DFT results

monoclinic P21/c HfO2 with 12.5% cation-site Sc doping and 3.12% of O sites vacant for charge compensation, +2% biaxial strain relative to the polar phase's (001) plane, lowest-energy orientation for this phase, one Hf28Sc4O62 SQS cell by r²SCAN+rVV10 => mean Bader charge on Hf atoms 2.71 e